Computed values

rutile SnO2 (space group P42/mnm), (110) surface, 10.1 Å film
functional: HSE06@PBE
ionization potential: 8.54 eV
measured: SnO2 (P42/mnm): ionisation energy = 8.6 eV

O5 Ta2 (space group Cmmm, no. 65)
functional: HSE03
calculated largest energy gap near the Fermi level: 3.296 eV
calculated energy gap between occupied and unoccupied states: 3.296 eV
measured: O5 Ta2 (phase not stated): band gap = 4.0 eV

Mg1 O3 Zn2 (space group C2/m, no. 12)
functional: LDA
atomic volume: 9.3 Å³/atom

Bi1 Pb1 (space group P4/mmm, no. 123), (110) surface, 15.0 Å film
functional: r2SCAN+SOC
surface energy: 0.30 J m⁻²

Ti3CN2 (space group C2/m), neutral N-on-C antisite, 30-atom cell, from the pure elements
functional: r²SCAN
remark: doubtful: it includes the strain energy of another functional's geometry
energy of formation: -1.70 eV

La3 Nb1 O7 (space group Cmcm, no. 63)
functional: LDA
heat of formation: -3.65 eV/atom

Bi5SbTe9 (space group Cm), sheet, 1 layer
functional: rVV10
ionization potential: 5.43 eV

BaNiS2 (space group P4/nmm), (100) surface, 8.7 Å film
functional: PBE
remark: doubtful: it includes the strain energy of another functional's geometry
surface energy: 0.57 J m⁻²

Au1 La2 Pt3 Si4 (space group Amm2, no. 38)
functional: PBEsol
atomic volume: 18.6 Å³/atom

As7 S12 Sb1 (space group Pm, no. 6)
functional: PBE+D3(BJ)
electron band mass: 0.36 m0

Mo1 Si6 Ta1 W1 (space group Fmm2, no. 42), neutral Si-site vacancy (next to 1 Mo, 5 Si, 3 Ta and 1 W), 27-atom cell, from the pure elements
functional: BLYP
remark: doubtful: it includes the strain energy of another functional's geometry
energy of formation: 1.36 eV

HfVS4 (space group C2/m)
functional: PBE+D3(BJ)
total magnetic moment per atom: 0.17 μB per atom

C3 Ge2 (space group R3m, no. 160), 2D form, 1 layer
functional: r²SCAN
DOS near EF (about ±0.2 eV): 0.117 states/eV per atom

S2 Se1 Zn3 (space group Cc, no. 9), (010) surface, 11.4 Å film
functional: PET-OMat-S (machine-learned potential)
surface energy: 0.35 J m⁻²

BN, neutral N vacancy in a sheet, 32-atom cell
functional: PBE
net spin magnetic moment per cell: 1 μ_B
maximum site-projected spin moment: 0.048 μ_B

rutile VO2 (space group P42/mnm)
functional: WC
total magnetic moment per atom: 0.33 μB per atom

ordered Cd0.5Zn0.5S (space group R3m, no. 160), (11-20) surface, 6.0 Å film
functional: LDA
remark: doubtful: it includes the strain energy of another functional's geometry
surface energy: 0.64 J m⁻²

Hf2 S3 Se3 Zr1, 2D form
functional: PBEsol
ionization potential: 5.82 eV

CdHgTe2 (space group P3m1), (11-20) surface, 9.2 Å film
functional: PBE+D3
ionization potential: 5.17 eV

MoSeTe (space group P21/m), sheet, 1 layer
functional: PET-MAD-S 1.6 (machine-learned potential)
remark: doubtful: it includes the strain energy of another functional's geometry
heat of formation: -0.51 eV/atom

chalcopyrite CdGeAs2
functional: PBE
a-axis length: 6.056 Å
c-axis lattice parameter: 11.50 Å
ρ_calc: 5.277 g/cc
⟨dNN⟩: 2.534 Å
average distance from Cd to its 4 nearest neighbors: 2.678 Å
measured: a = 5.943, c = 11.217 Å (tetragonal), density = 5.6 g/cm³ (chalcopyrite, 298 K, crystalline)

L12 NbCo3 (space group Pm-3m), (111) surface, 8.3 Å film
functional: vdW-DF-cx
electron work function: 4.59 eV

WC-type NbN (space group P-6m2), (11-20) surface, 8.9 Å film
functional: LDA
electron work function: 4.34 eV
measured: NbN (phase not stated): work function = 3.92 eV

Au2 Cu1 Pt3 (space group C2/m, no. 12), (100) surface, 17.0 Å film
functional: MACE-MPA-0 (machine-learned potential)
surface energy: 1.46 J m⁻²

Bi1 I6 Y1 (space group R3, no. 146)
functional: PBE+D3(BJ)
remark: doubtful
hole effective mass mh* harmonically averaged over directions: 1.484 m0

Al1 Cu1, film with its surfaces parallel to the (001) planes, about 13 Å thick (on the ordered crystal's own axes), with Ag for the outermost Cu
functional: PBE
DOS near EF (about ±0.2 eV): 0.301 states/eV per atom

Ga1 Sb1 Se2 Te1 (space group Cm, no. 8), 2D form, 2 layers
functional: r2SCAN+D3(BJ)
DOS near EF (about ±0.2 eV): 0.099 states/eV per atom

ordered ZnTe0.75Se0.25 (space group Amm2, no. 38)
functional: PBEsol
electron band mass: 0.09 m0

Eu1 Sn3 (space group P4/mmm, no. 123)
functional: PBEsol
DOS near EF (about ±0.4 eV): 0.893 states/eV per atom
maximum site-projected spin moment: 6.723 μ_B

Bi1 Nb1 O6 Sr2 (space group I4/m, no. 87)
functional: SevenNet-0+D3(BJ) (machine-learned potential)
atomic volume: 14.9 Å³/atom

ordered HfGe0.5Si0.5O4 (space group I-4, no. 82), neutral O self-interstitial, 24-atom cell, from the pure elements
functional: PBE
energy of formation: 2.52 eV

Ge1 Sb2 Se1 Te3 (space group R3m, no. 160)
functional: r2SCAN+rVV10
calculated minimum direct energy gap: 0.379 eV